Simulation summary

| compound | symmetry | system | method | remark | result |
|---|---|---|---|---|---|
| LaCu2Si2 | I4/mmm, No. 139 | DFT-r2SCAN optimised crystal structure | r²SCAN+SOC | - | Fermi velocity averaged over the Fermi surface 7.82 ×10⁵ m/s |
| Mg–Pb pair (neutral atoms, isolated) | - | energies in the center-of-mass system, collision at zero impact parameter, lowest state found | scalar-relativistic ωB97M-V | not checked against measurements; lacks spin-orbit coupling, which matters here | minimum interatomic separation R_min in a collision at 1 eV 2.161 angstrom; minimum interatomic separation R_min in a collision at 3 eV 1.965 angstrom; minimum interatomic separation R_min in a collision at 10 eV 1.665 angstrom; minimum interatomic separation R_min in a collision at 30 eV 1.363 angstrom; minimum interatomic separation R_min in a collision at 100 eV 1.061 angstrom |